With MACE-MPA-0 (machine-learned potential), we obtain for FeAl5Cd intermetallic (space group Ama2) an enthalpy of formation of -0.1 eV per atom. Calculations on Pt2AuAg8 intermetallic (space group C2/m) with r2SCAN+rVV10 (remark: doubtful: it includes the strain energy of another functional's geometry) yield an enthalpy of formation of 0.0 eV per atom. With r2SCAN+rVV10, we obtain for Cs2NaMnH6 (cesium sodium manganese hydride) (space group P-3m1) an enthalpy of formation of -0.2 eV per atom. With r²SCAN, we obtain for a 2D slab of TiS5 (titanium sulfide) (space group Cmcm) (number of layers: 1) (remark: doubtful: it includes the strain energy of another functional's geometry) an enthalpy of formation of -0.7 eV per atom. With PET-OMAD-S (machine-learned potential), we obtain for Nb2MoAl (space group Ama2) an enthalpy of formation of -0.2 eV per atom. With GGA-PBEsol, we obtain for Y2Mn2Ga2B (yttrium manganese gallium boride) (space group C2/m) an enthalpy of formation of -0.4 eV per atom. Calculations on MgNi2In intermetallic (space group P6_3/mmc) with r2SCAN+rVV10 yield an enthalpy of formation of -0.1 eV per atom. Calculations on a 2D slab of Mg3Sn5O8 (magnesium tin oxide) (space group Cmm2) (number of layers: 1) with rev-vdW-DF2 yield an enthalpy of formation of -1.7 eV per atom. Calculations on hexagonal sodium carbonate with SevenNet-l3i5+D3(BJ) (machine-learned potential) yield an enthalpy of formation of -1.8 eV per atom. In the lab, Na2CO3 (α) shows a formation enthalpy of -1130.7 kJ/mol, or -1.9531 eV/atom (298 K). Calculations on Ba5V5O14 (barium vanadium oxide) (space group P-3m1) with r²SCAN yield an enthalpy of formation of -3.0 eV per atom. With HSE, we obtain for MgAuBiTe3 (magnesium gold bismuth telluride) (space group P2_1/m) (remark: doubtful: it includes the strain energy of another functional's geometry) an enthalpy of formation of -0.4 eV per atom. With PET-OMAD-S (machine-learned potential), we obtain for ordered HgSi0.5Ge0.5S (space group Pc) an enthalpy of formation of -0.1 eV per atom. With HSE, we obtain for Bi3AgO4Br2 (space group Amm2) (remark: doubtful: it includes the strain energy of another functional's geometry) an enthalpy of formation of -1.0 eV per atom. Calculations on ordered Hf1.5Zr0.5Rh (space group P4/mmm) with r2SCAN+D3(BJ)+SOC (remark: doubtful: it includes the strain energy of another functional's geometry) yield an enthalpy of formation of -0.6 eV per atom. Calculations on Sn2CdPbSe3S (space group Cm) with PET-MAD-S 1.6 (machine-learned potential) yield an enthalpy of formation of -0.5 eV per atom. With SevenNet-l3i5 (machine-learned potential), we obtain for MoTa3AsP3 (space group Amm2) an enthalpy of formation of -0.8 eV per atom. Calculations on L12 Ni3Ge with PET-OMat-S (machine-learned potential) yield an enthalpy of formation of -0.3 eV per atom. As measured, it has a formation enthalpy of -117 kJ/mol. With rev-vdW-DF2, we obtain for ordered Cu3Zn0.5Cd0.5Sn2O6 (space group I4mm) an enthalpy of formation of -0.9 eV per atom. Calculations on LiCrBr4 (space group P2/m) with r2SCAN+rVV10 yield an enthalpy of formation of -1.5 eV per atom. Calculations on AgZn2AlS4 (silver zinc aluminum sulfide) (space group I-42m) with r2SCAN-L yield an enthalpy of formation of -0.9 eV per atom. With HSE, we obtain for ordered In0.5Al0.5Se0.5S0.5 (space group Cm) (remark: doubtful: it includes the strain energy of another functional's geometry) an enthalpy of formation of -0.8 eV per atom. With HSE, we obtain for ZrTiSi (zirconium titanium silicide) (space group P4/nmm) (remark: doubtful: it includes the strain energy of another functional's geometry) an enthalpy of formation of -0.8 eV per atom. With MACE-MPA-0 (machine-learned potential), we obtain for RhCo5Ir3 intermetallic (space group Imm2) an enthalpy of formation of 0.1 eV per atom. Calculations on V6CuP (vanadium copper phosphide) (space group P3) with r2SCAN+rVV10 (remark: doubtful: it includes the strain energy of another functional's geometry) yield an enthalpy of formation of -0.3 eV per atom.